Simulation summary

Compound  Symmetry  Theory  Remark  Formation enthalpy [eV/atom]
tetragonal Si3GeSn2  I-4m2  PET-OMAD-S (machine-learned potential)  -  0.12
monoclinic ordered Ga0.5Al0.5Sb  C2/m  vdW-DF-C09  -  -0.02
monoclinic ScLu2AlO6  C2/m  DFT (PBEsol)  -  -3.44
cubic TaFeCoSi  F-43m  DFT (LDA)  doubtful: it includes the strain energy of another functional's geometry  -0.48
LaScNi2Sn2  P-3m1  DFT (LDA)  -  -0.71
rhombohedral Ca2AuZn3  R-3m  MACE-MPA-0 (machine-learned potential)  -  -0.41
SnPbSeTe  Pmn21  DFT (LDA)  -  -0.35
MgPt6Al  P4/mmm  MS2  -  -0.66
orthorhombic CaRhZn  Imma  DFT (PBEsol)  -  -0.46
MgCdZn2Te4  I-42m  DFT (LDA)  doubtful: it includes the strain energy of another functional's geometry  -0.49
cubic Tl4As3Bi  P-43m  PET-OMAD-S (machine-learned potential)  -  0.20
tetragonal MgIr2Ga  P4/mmm  TM  -  -0.46
MnNb2O6  C2/m  MS2  doubtful: it includes the strain energy of another functional's geometry  -2.47
monoclinic CdSiGeO5  C2/c  hybrid DFT (HSE06)  -  -1.93
AgInS2  P3m1  hybrid DFT (HSE06)  doubtful: it includes the strain energy of another functional's geometry  -0.44
Ga2Al2As3Sb  C2  PET-OMAD-S (machine-learned potential)  -  -0.29
hexagonal TiNiGa  P-62m  DFT (r2SCAN)  -  -0.59
triclinic TaV2Ru3Co3Pt3  P-1  DFT (r2SCAN)  -  -0.30
monoclinic Ge2TeS2Se  Cm  r2SCAN+D3(BJ)  -  -0.26
cubic Ti6Ga2O  Fm-3m  hybrid DFT (HSE06)  -  -0.93
hexagonal CaYPd4Zn2  P-6m2  SCAN  doubtful: it includes the strain energy of another functional's geometry  -0.75
rhombohedral Zr3N4  R-3m  DFT (r2SCAN)  -  -1.76
TiIr  Pnma  hybrid DFT (HSE06)  -  -0.93
monoclinic ordered SnSe0.6Te0.4  C2/m  DFT (r2SCAN)  -  -0.34